| formula | case | method | remark | reactive adsorption energy from the gas (negative if exothermic) [eV] |
|---|---|---|---|---|
| TaCl5/RuAl(110), clean surface | coverage 1.00 per nm², reacted: split into TaCl4 (on Al and Ru) and Cl (on Al and Ru), 1 Ta-Cl bond opened | vdW-DF2 | the same calculation in r2SCAN+rVV10 missed its lab check; other products may be lower | -2.35 |
| Sn(NMe2)4 adsorbed on bare Si(100), with buckled dimers (p(2×2)) | coverage 0.85 per nm², reacted: split into SnC6H18N3 (on Si) and C2H6N (on Si), 1 Sn-N bond opened | ωB97M-V//r²SCAN+rVV10 | the same calculation in r2SCAN+rVV10 missed its lab check; other products may be lower | -6.59 |
| ZnEt2 adsorbed on W(110), with half a layer of O in threefold hollows (2×1) | coverage 0.88 per nm², reacted: split into ZnC2H5 (on W) and C2H5 (on W), 1 Zn-C bond opened | vdW-DF2 | not checked against measurements; other products may be lower | -1.10 |
| HfCp(NMe2)3 adsorbed on Mo(110), with half a layer of O in threefold hollows (2×1) | coverage 0.89 per nm², reacted: split into HfC9H17N2 (on Mo and O) and C2H6N (on Mo), 1 Hf-N bond opened | r²SCAN+rVV10 | not checked against measurements; other products may be lower | -3.40 |
| CO2 adsorbate on the (101) surface of α-cristobalite SiO2 bearing 2.4 Me3SiO– and 2.4 OH groups per nm² | coverage 0.61 per nm², reacted: C2H3O2 (with CH3 from the surface, on Si) | rev-vdW-DF2//r²SCAN+rVV10 | not checked against measurements; one of several forms of this termination; other products may be lower | -1.04 |
| Si(OEt)4 adsorbed on bare anatase TiO2(101) | coverage 0.52 per nm², reacted: split into SiC6H15O3 (on O and Ti) and C2H5O (on Ti), 1 Si-O bond opened | HSE06-D3//r²SCAN+rVV10 | not checked against measurements; other products may be lower | -2.44 |
| InMe3 adsorbed on bare β-Mo2N(001) | coverage 0.69 per nm², reacted: split into InCH3 (on Mo) and 2 × CH3 (on Mo), 2 In-C bonds opened | r²SCAN+rVV10 | this method missed its lab check; the surface is metastable, as it has a lower form; other products may be lower | -2.86 |
| F2 adsorbed on H-terminated Ge(100)-(2×1) with one H per dimer atom | coverage 0.78 per nm², reacted: split into HF (with H from the surface, unbound) and F (on Ge), 1 F-F bond opened | RPBE-D3//r²SCAN+rVV10 | not checked against measurements | -6.16 |